DFT results

* tetragonal As4Ta5 [I4/m, no. 87], (110) surface, 20.8 Å thick film: GGA-PBE work function 4.00 eV
* cubic CoNiSi [F-43m, no. 216], (110) surface, 5.7 Å thick film: GGA-PBEsol work function 4.44 eV
* orthorhombic ordered PdSn0.5Ge0.5 [Pmn2_1, no. 31], (100) surface, 7.1 Å thick film: r2SCAN+rVV10 work function 4.52 eV
* orthorhombic NiPtW [Imm2, no. 44], (010) surface, 9.4 Å thick film: GGA-PBEsol work function 5.04 eV
* orthorhombic Ge2Hf [Cmcm, no. 63], (001) surface, 5.6 Å thick film: LDA work function 4.51 eV
* ZrTiN [Cmmm], (010) surface, 11.5 Å film: LDA work function 3.59 eV
* La, thin (10-10)-oriented layer, film thickness ~10 Å: LDA work function 3.19 eV
* TaSnSe4 [P2/m], sheet, 2 layers: LDA work function 5.59 eV